Computed values

AuSn4Se2S [P2/m] by r2SCAN+rVV10 => density of states at the Fermi level 0.30 per eV per atom
ZrIr2Zn [P4/mmm] by r²SCAN => density of states at the Fermi level 0.21 per eV per atom
Ti2Ni3Rh3 [Pmmm] by r²SCAN => density of states at the Fermi level 0.46 per eV per atom
Sc3HfZr2N6 [C2/m] by r²SCAN => density of states at the Fermi level 0.24 per eV per atom
In3Ga2Sn3 [Immm] by r²SCAN => density of states at the Fermi level 0.47 per eV per atom
Ti2Nb3B6 [Cmmm] by r²SCAN => density of states at the Fermi level 0.20 per eV per atom
LaMg5 [Cmmm] by r²SCAN => density of states at the Fermi level 0.62 per eV per atom
Au6Zn2In [C2/m] by r²SCAN => density of states at the Fermi level 0.28 per eV per atom
LaZrSn [I4/mmm] by r²SCAN => density of states at the Fermi level 0.46 per eV per atom
SrRhPdBi2 [P21/m] by r2SCAN+rVV10 => density of states at the Fermi level 0.57 per eV per atom
Hf2Rh5Al [Pbam] by r²SCAN => density of states at the Fermi level 0.53 per eV per atom
NiAl [Pmmn] by r²SCAN => density of states at the Fermi level 0.45 per eV per atom